Simulation summary

BaMg6Zn3 (#11); DFT-r2SCAN; Drude plasma frequency: 3.72 eV; Fermi velocity v_F (rms): 5.30 ×10⁵ m/s; bulk resistivity × electron mean free path: 20.6 ×10⁻¹⁶ Ω m²; ω_p,min: 3.03 eV; maximum plasma energy ħω_p: 4.61 eV; figure of merit ρλ along the optimal transport axis: 14.3 ×10⁻¹⁶ Ω m²
PtAsO4 (#109); DFT-r2SCAN; formation enthalpy: -0.80 eV/atom
Sn4SeS3 (#31); r²SCAN+rVV10; S 3p-band center vs. VBM (occupied states): -3.26 eV
BiSbO3 (C2/c); r²SCAN shifted to the HSE06 gap; threshold energy for direct absorption of 1 per micrometer: 3.46 eV; theoretical absorption onset energy minus bandgap: 0.39 eV; threshold energy for direct absorption of 10 per micrometer: 3.70 eV; direct absorption coefficient at 589 nm: 0.00 per μm; limiting efficiency of a 0.5-micrometre-thick solar cell based on the direct absorption spectrum: 1.4 %
BaIn2Te4 (#87); r²SCAN + SOC; r2SCAN gap with SOC: 1.04 eV
SrWNiP2 (I-4m2); DFT-r2SCAN; absorption cross section per unit volume of a small sphere in water from 400 to 700 nm: 17 μm²/μm³; absorption cross section per unit volume of a small sphere in water from 700 to 1350 nm: 6.6 μm²/μm³
Pd5AlP (P4/mmm); DFT-r2SCAN (remark: metallic, and in good metals electrons carry most of the heat); Pugh's ratio B/G: 2.61; compressional wave velocity: 5.42 km s⁻¹; transverse speed of sound: 2.73 km s⁻¹; mean acoustic wave velocity: 3.06 km s⁻¹; Debye temperature (Θ_D): 372 K; theoretical minimum κ_L: 1.0 W/(m·K)
Sr3BiN (Pm-3m); r²SCAN+rVV10 shifted to the HSE06 gap; direct absorption coefficient at 589 nm: 13 per μm; limiting efficiency of a 0.5-micrometre-thick solar cell based on the direct absorption spectrum: 28.0 %
Ba8RhAs3Cl4 (#166); r²SCAN+rVV10; formation enthalpy: -1.84 eV/atom
ScZrGa4 (#71); DFT-r2SCAN; imaginary part of the interband dielectric function at 3 eV: 21; imaginary part of the interband dielectric function at 5 eV: 14
TaF5 (#15); r²SCAN+rVV10; electric field gradient V_zz at Ta: 66.6 ×10²¹ V/m²; (V_xx − V_yy)/V_zz at the Ta site: 0.03; magnitude of the Ta quadrupole coupling constant: 5104 MHz; highest-frequency Ta NQR line: 1094 MHz
CaRh6Sb4 (#187); DFT-r2SCAN; cell volume per atom: 18.1 A^3/atom
SrSn4 (#63); DFT-r2SCAN; DOS at the Fermi level: 0.46 per eV per atom
LaRhSn3 (P2/m); DFT-r2SCAN; electric field gradient V_zz at La: 4.44 ×10²¹ V/m²; (V_xx − V_yy)/V_zz at the La site: 0.63; magnitude of the La quadrupole coupling constant: 22.1 MHz; highest-frequency La NQR line: 4.54 MHz; electric field gradient V_zz at Rh: -3.03 ×10²¹ V/m²; (V_xx − V_yy)/V_zz at the Rh site: 0.13
Hf4AuC2N (#166); DFT-r2SCAN; DOS(E_F) (with SOC): 0.38 per eV per atom
C20H8N2S4 (#4); r²SCAN+rVV10 shifted to the HSE06 gap; RI at 589 nm (close to the ab-plane normal): 2.11; refractive index along the b axis at 589 nm: 2.15; refractive index at 589 nm for light polarized at 7° to a: 2.94